{"compound": "CaSbO2Br", "space_group": "P2_1/m", "method": "r2SCAN", "4p orbital population per Br atom (occupied states)": 5.7, "centroid of the occupied Br 4p PDOS (E_VBM = 0) [eV]": -2.12}
{"compound": "Gd3IrGa2AlGe2", "space_group": "Amm2", "method": "r2SCAN", "4s orbital population per Ge atom (occupied states)": 1.3, "mean energy of the filled germanium 4s states measured from the Fermi level [eV]": -8.97, "4p orbital population per Ge atom (occupied states)": 2.9, "mean energy of the filled germanium 4p states measured from the Fermi level [eV]": -2.86}
{"compound": "C22H14F2", "space_group": "P-1", "method": "r²SCAN+rVV10", "2p orbital population per C atom (occupied states)": 2.8, "centroid of the occupied C 2p PDOS (E_VBM = 0) [eV]": -4.75, "1s orbital population per H atom (occupied states)": 0.7, "centroid of the occupied H 1s PDOS (E_VBM = 0) [eV]": -5.82, "2p orbital population per F atom (occupied states)": 5.3, "centroid of the occupied F 2p PDOS (E_VBM = 0) [eV]": -6.01}
{"compound": "Ti5O9", "space_group": "P1", "method": "r²SCAN+U", "3d orbital population per Ti atom (occupied states)": 2.0, "centroid of the occupied Ti 3d PDOS (E_VBM = 0) [eV]": -5.12, "2p orbital population per O atom (occupied states)": 4.9, "centroid of the occupied O 2p PDOS (E_VBM = 0) [eV]": -5.20}
{"compound": "CeCo2Ge2", "space_group": "I4/mmm", "method": "r2SCAN", "5d orbital population per Ce atom (occupied states)": 2.4, "mean energy of the filled cerium 5d states measured from the Fermi level [eV]": -2.58, "4f orbital population per Ce atom (occupied states)": 1.1, "mean energy of the filled cerium 4f states measured from the Fermi level [eV]": -0.52, "3d orbital population per Co atom (occupied states)": 7.9, "mean energy of the filled cobalt 3d states measured from the Fermi level [eV]": -1.78}
{"compound": "C16H40Br6Mg4O5", "space_group": "I-4", "method": "r²SCAN+rVV10", "1s orbital population per H atom (occupied states)": 0.7, "centroid of the occupied H 1s PDOS (E_VBM = 0) [eV]": -4.38, "2p orbital population per C atom (occupied states)": 3.1, "centroid of the occupied C 2p PDOS (E_VBM = 0) [eV]": -4.21, "2p orbital population per O atom (occupied states)": 4.8, "centroid of the occupied O 2p PDOS (E_VBM = 0) [eV]": -3.23}
{"compound": "KZnGaF6", "space_group": "Imma", "method": "r2SCAN", "4p orbital population per Ga atom (occupied states)": 0.5, "centroid of the occupied Ga 4p PDOS (E_VBM = 0) [eV]": -4.53, "2p orbital population per F atom (occupied states)": 5.7, "centroid of the occupied F 2p PDOS (E_VBM = 0) [eV]": -3.01}
{"compound": "LaNi2B", "space_group": "P6_222", "method": "r2SCAN", "5d orbital population per La atom (occupied states)": 2.3, "mean energy of the filled lanthanum 5d states measured from the Fermi level [eV]": -3.16, "4f orbital population per La atom (occupied states)": 0.3, "mean energy of the filled lanthanum 4f states measured from the Fermi level [eV]": -2.08, "3d orbital population per Ni atom (occupied states)": 8.8, "mean energy of the filled nickel 3d states measured from the Fermi level [eV]": -2.26}
{"compound": "Ba2ZnAs2", "space_group": "Ibam", "method": "r²SCAN+rVV10", "4p orbital population per As atom (occupied states)": 4.9, "centroid of the occupied As 4p PDOS (E_VBM = 0) [eV]": -1.57}
{"compound": "PbLa2F8", "space_group": "C2/m", "method": "r2SCAN", "4f orbital population per La atom (occupied states)": 0.2, "centroid of the occupied La 4f PDOS (E_VBM = 0) [eV]": -2.36, "2p orbital population per F atom (occupied states)": 5.5, "centroid of the occupied F 2p PDOS (E_VBM = 0) [eV]": -2.33}
{"compound": "Sr2ScAsO6", "space_group": "Fm-3m", "method": "r2SCAN", "3d orbital population per Sc atom (occupied states)": 1.3, "centroid of the occupied Sc 3d PDOS (E_VBM = 0) [eV]": -3.06, "4s orbital population per As atom (occupied states)": 0.6, "centroid of the occupied As 4s PDOS (E_VBM = 0) [eV]": -9.11, "4p orbital population per As atom (occupied states)": 1.1, "centroid of the occupied As 4p PDOS (E_VBM = 0) [eV]": -5.38}
{"compound": "C10H2N4O8Pb3", "space_group": "C2/c", "method": "r²SCAN+rVV10", "6s orbital population per Pb atom (occupied states)": 1.9, "centroid of the occupied Pb 6s PDOS (E_VBM = 0) [eV]": -5.03, "6p orbital population per Pb atom (occupied states)": 1.0, "centroid of the occupied Pb 6p PDOS (E_VBM = 0) [eV]": -2.97, "2p orbital population per C atom (occupied states)": 2.3, "centroid of the occupied C 2p PDOS (E_VBM = 0) [eV]": -5.47}